| Compound | System | Functional | Remark | Isotropic ³⁹K hyperfine coupling a [MHz] | Axial ³⁹K hyperfine coupling b (A∥ = a + 2b) [MHz] |
|---|---|---|---|---|---|
| low quartz (silica) | zirconium atom occupying a silicon lattice site complexed with potassium at an interstitial site, charge 0, spin 1/2, about C1 symmetry, nucleus: K with 8 O at 2.43 to 3.04 Å, part of the defect, 3.22 Å from the atom with the most spin | DD-PBE0 on HSE06 geometries | this charge is never the stable one; the isotropic part lacks core polarization | 3.45 | 0.25 |